Simulation summary

Formula	Space group	System	Method	Remark	Result
Co4TiAl3	Im-3m, cubic	using the Co4Al3Fe cell parameters	PBE	-	net magnetization 0.04 μB/atom
MgCdZn2O4	Cm, monoclinic	-	PBEsol	-	ΔH_f -1.65 eV atom⁻¹
NiWF6	R-3, rhombohedral	-	PW91	doubtful	ΔH_f -2.09 eV atom⁻¹
MgZnO2	C2/m, monoclinic	-	PBE	doubtful: it includes the strain energy of another functional's geometry	ΔH_f -1.96 eV atom⁻¹